compound; space group; theory; remark; effective mass of electrons [m0]
ZnGa2STe3; P1, #1; MS-B86bl; -; 0.21
HfPd2O6; P-31m; r2SCAN+rVV10; -; 0.59
LaGe2TaO8; I-4, #82; r2SCAN; -; 1.36
Cd3Mg2SSe4; R3m; HSE06; -; 0.17
PbGe3Si2N8; R-3m, #166; PBEsol; -; 0.29
MoW3O12; P4; r2SCAN+rVV10; doubtful; 0.28
Zn4Si3GeN8; P1; r2SCAN; -; 0.30
CdB2GeO6; R-3, #148; PBEsol; -; 0.48
PbCdSe2; R3m, #160; rev-vdW-DF2; doubtful; 0.21
thallium(I) hexafluoroantimonate (TlSbF6); R-3, #148; LDA; -; 1.14
Cd2SnSiP4; I-4; LDA; -; 0.09
SrHN; Cmcm; r2SCAN; -; 0.33
K2GaYO4; P2/m, #10; r2SCAN; -; 0.35
Ca3SnPb2Se6; C2/m; r2SCAN; -; 0.13
CsAuCl6; R-3, #148; r2SCAN; doubtful; 3.12
LiZnH3; R-3c, #167; HSE06; -; 0.42
NaAgHgSiSeTe3; P1; HSE06; -; 0.15
Ba2ScNaO4; P4/mmm, #123; r2SCAN+D3(BJ)-ATM; -; 0.51
antiperovskite lithium oxide bromide; Pm-3m, #221; WC; doubtful; 0.40
Mg6ZrTe8; Fm-3m, #225; PBEsol; doubtful: the gap is so narrow that the bands may be inverted; 0.21
Ag2CdGeSe2Te2; C2, #5; r2SCAN; doubtful: the gap is so narrow that the bands may be inverted; 0.05
Mg2CdZnS4; R3m, #160; TASK; -; 0.33
Ca4CdTe5; I4/mmm, #139; optB88-vdW; -; 0.15
Cs2Li4PSb; Pmm2, #25; HSEsol+SOC; -; 0.27
MgLaNO; Pmc2_1, #26; r2SCAN; -; 0.38
MgHgZn2Te4; R3m, #160; r2SCAN-L; -; 0.09
ZnSnCl6; R-3, #148; HSE06; -; 0.53
LiBa2AgP2; P-6m2; mBJ; -; 0.51
Y2PdZnO6; R-3; PBEsol+SOC; -; 2.61
Ga2S2BrI; Pmm2, #25; HSE06+D3(BJ); doubtful; 0.42
Zn5S2Te3; Imm2; N12; -; 0.12
BaCa2SrNb2O9; P-3m1, #164; r2SCAN+D3(BJ); -; 0.82